Calculated properties

Crystal  Space group  Case  Functional  Result
cubic ordered SrTa₀.₅Nb₀.₅O₃  Fm-3m  -  r2SCAN+rVV10  mean atomic volume 13.1 A^3/atom
B2 ruthenium aluminide  Pm-3m  Al-site Mo (MoAl), 1 out of 16  vdW-DF3-opt1  density of states N(E) averaged over approximately EF ± 0.4 eV 0.714 states/eV per atom